Within r2SCAN, Ni2Au3Zn4 (C2/m, No. 12) is found to have a mean imaginary dielectric constant ε₂ due to interband transitions at wavelengths of 800 to 2500 nm of 24.
Within r2SCAN, Ca4HgSn2 (R-3m, No. 166) is found to have a calculated electronic band gap Eg with SOC included of 0.00 eV.
Within r2SCAN+rVV10 shifted to the HSE06 gap, TlCdBr2F (P2_1/m, No. 11) is found to have a direct absorption edge (α = 1 μm⁻¹) of 4.26 eV, a calculated offset of the absorption onset above the band gap of 0.04 eV, a direct absorption edge (α = 10 μm⁻¹) of 4.67 eV, a linear absorption coefficient (direct transitions, 589 nm) of 0.00 per μm and a maximum theoretical PV efficiency for a 0.5-micrometer-thick absorber (direct absorption only) of 0.0 %.
Within r2SCAN+rVV10, C13H15ClN2O6 (P2_1, No. 4) is found to have a 2p orbital population per N atom (occupied states) of 2.8, an occupied N 2p band centre relative to the VBM of -6.09 eV, a 3p orbital population per Cl atom (occupied states) of 5.0 and an occupied Cl 3p band centre relative to the VBM of -2.99 eV.
La3IrPd2 (Cmmm) was studied in r2SCAN, where its unscreened free-electron (Drude) plasma energy equals 3.99 eV, its minimum unscreened plasma energy over polarizations equals 3.71 eV, its lowest plasmon energy ħω_pl equals 10.99 eV, its αs (opaque sample) equals 45 %, its luminous transmittance of a 10 nm thick film equals 23 % and its hyperbolic bandwidth equals 0.00 eV.
Co2ZnIn (Pmmm, No. 47) was studied in r2SCAN, where its Co magnetic moment equals 1.64 μB and its Zn magnetic moment equals -0.04 μB.
C4H16In2N2Sb2Se7 (C2/c, No. 15) was studied in r2SCAN+rVV10, where its 5p orbital population per In atom (occupied states) equals 1.4, its occupied In 5p band centre relative to the VBM equals -3.77 eV, its 5s orbital population per Sb atom (occupied states) equals 1.8, its occupied Sb 5s band centre relative to the VBM equals -7.99 eV, its 5p orbital population per Sb atom (occupied states) equals 2.4 and its occupied Sb 5p band centre relative to the VBM equals -2.75 eV.
MnO2 (manganese(IV) oxide) (R-3m, No. 166) was studied in r2SCAN+U+rVV10, where its electron density-of-states effective mass equals 2.0 m₀, its effective density of states at the conduction band edge at room temperature equals 7.1e+19 per cm³, its separation between the lowest conduction band and the next one of the same spin equals 0.37 eV, its energy of the opposite-spin conduction band minimum above the CBM equals 0.62 eV, its hole effective mass mp* equals 4.7 m₀ and its hole density-of-states effective mass equals 14 m₀.
Cu2PdSn (P4/mmm) was studied in r2SCAN, where its D(EF) with spin-orbit interaction equals 0.35 per eV per atom.
Within r2SCAN, the 189Os Mössbauer spectrum of PrOsPO (P4/nmm) is found to have an osmium isomer shift δIS (rel. to Ir-189 source) of 0.53 mm/s.
Fe6Si5 (C2/m) was studied in r2SCAN, where its magnetization equals 0.98 T and its spin polarization at EF equals -27 %.
TlBiNiCl6 (P312, No. 149) was studied in r2SCAN+U+rVV10, where its me* in the ab plane equals 10 m₀ and its electron m* (∥ c) equals 9.2 m₀.
C6H16N6O10Zn (C2/c, No. 15) was studied in r2SCAN+rVV10, where its valence-band separation Ev1 − Ev2 equals 0.00 eV.
Zr6InC (R-3, No. 148) was studied in r2SCAN, where its K0 equals 106 GPa.
Within r2SCAN+rVV10, La4GeS3 (R-3m, No. 166) is found to have a V/N of 26.8 Å3/atom.
MgAl2S4 (Pnma) was studied in r2SCAN, where its K0 equals 71 GPa.
In2Bi (Fmmm, No. 69) was studied in r2SCAN+rVV10, where its D(EF) with spin-orbit interaction equals 0.43 per eV per atom.
Ra2GdTaO6 (Fm-3m, No. 225) was studied in r2SCAN, where its electron density-of-states effective mass equals 2.9 m₀, its effective density of states at the conduction band edge at room temperature equals 1.2e+20 per cm³, its separation between the lowest conduction band and the next one of the same spin equals 0.00 eV, its energy of the opposite-spin conduction band minimum above the CBM equals 0.21 eV, its hole effective mass mp* equals 1.4 m₀ and its hole density-of-states effective mass equals 3.2 m₀.
Mg2AuGe (P4/mmm, No. 123) was studied in r2SCAN, where its elastic stiffness constant C11 equals 83.1 GPa, its elastic stiffness constant C12 equals 70.8 GPa, its elastic stiffness constant C13 equals 67.4 GPa, its elastic stiffness constant C33 equals 74.4 GPa, its elastic stiffness constant C44 equals 25.9 GPa and its elastic stiffness constant C66 equals 27.4 GPa.
Cu13MoSi3S16 (P-43n, No. 218) was studied in r2SCAN, where its heat of formation equals -0.53 eV per atom.
Within r2SCAN+rVV10, Cs2CeCl6 (dicesium cerium hexachloride) (Fm-3m, No. 225) is found to have a distance to the convex hull of 8 meV per atom, an atomisation energy per atom of 3.95 eV per atom and a D_calc of 3.55 g/cm³.
Within r2SCAN, Mg3In3Sn (P6_3/m, No. 176) is found to have an absolute value of the nuclear quadrupole coupling constant of indium of 130 MHz, a highest-frequency In NQR line of 21.6 MHz, a Vzz at the Sn nucleus of 8.15 ×10²¹ V/m² and an electric field gradient asymmetry η at the tin nucleus of 0.00.
Within r2SCAN, Yb2Ga (Pnma, No. 62) is found to have an interband part of Im ε(ω) at a photon energy of 0.5 eV of 57, an interband part of Im ε(ω) at a photon energy of 0.75 eV of 31, an interband part of Im ε(ω) at a photon energy of 1 eV of 27, an interband part of Im ε(ω) at a photon energy of 1.25 eV of 28, an interband part of Im ε(ω) at a photon energy of 1.5 eV of 22 and an interband part of Im ε(ω) at a photon energy of 2 eV of 20.
Ca6EuO(PO4)4 (R-3m, No. 166) was studied in HSE06, where its calculated smallest direct gap equals 3.94 eV.
Ag5SnSe6 (C2/m, No. 12) was studied in r2SCAN, where its mean atoms-in-molecules (AIM) basin volume for Ag equals 18.8 Å^3, its mean atoms-in-molecules (AIM) basin volume for Sn equals 17.0 Å^3 and its mean atoms-in-molecules (AIM) basin volume for Se equals 25.0 Å^3.
PtIn6Ge2O9 (Fm-3m, No. 225) was studied in r2SCAN, where its Pugh's ratio B/G equals 2.48, its longitudinal elastic wave velocity (vl) equals 5.33 km s⁻¹, its S-wave velocity VS equals 2.73 km s⁻¹, its mean acoustic wave velocity equals 3.06 km s⁻¹, its ΘD equals 375 K and its minimum phonon thermal conductivity equals 1.0 W m⁻¹ K⁻¹.
Within HSE06, K2Mn(PO4)2 (P-3, No. 147) is found to have a maximum magnitude of the atomic-sphere moment μ(Mn) of 2.62 μB.
BaSnGe3O9 (P-6c2, No. 188) was studied in GW (G0W0 from r2SCAN), where its calculated smallest direct gap equals 6.02 eV, its Z factor at the valence band edge equals 0.78, its Z_CBM equals 0.85, its calculated electronic band gap Eg with SOC included equals 5.87 eV and its calculated SOC-corrected minimum direct gap equals 6.02 eV.
ScCo4Ga3 (P4/mmm, No. 123) was studied in r2SCAN, where its total magnetic moment per atom equals 0.00 μB/atom.
Within r2SCAN+rVV10, Rb6GeBr8 (R-3, No. 148) is found to have a conduction-band effective mass of 3.00 m₀.
Within r2SCAN, UFe2Zn20 (Fd-3m, No. 227) is found to have a magnetization of 0.050 T and a spin polarization at EF of 17 %.
Within r2SCAN+U, LaMn3Sc4O12 (Im-3, No. 204) is found to have a conduction-band effective mass of 3.90 m₀.